Simulation summary

formula; case; theory; remark; fractional carrier population of layer 1 from the bottom at an n-type doping of 0.3×10¹³ cm⁻²; fractional carrier population of layer 2 from the bottom at an n-type doping of 0.3×10¹³ cm⁻²; fractional carrier population of layer 1 from the bottom at an n-type doping of 1×10¹³ cm⁻²; fractional carrier population of layer 2 from the bottom at an n-type doping of 1×10¹³ cm⁻²; fractional carrier population of layer 1 from the bottom at an n-type doping of 3×10¹³ cm⁻²; fractional carrier population of layer 2 from the bottom at an n-type doping of 3×10¹³ cm⁻²
van der Waals bilayer of WSSe in AbA BcB registry with the S sides of its two S-W-Se layers facing each other; stacking listed bottom to top, anions in uppercase, symmetric dual-gate doping, electronic temperature 300 K, fixed atomic positions; rev-vdW-DF2 with spin-orbit coupling; not checked against measurements; 0.64; 0.36; 0.62; 0.38; 0.59; 0.41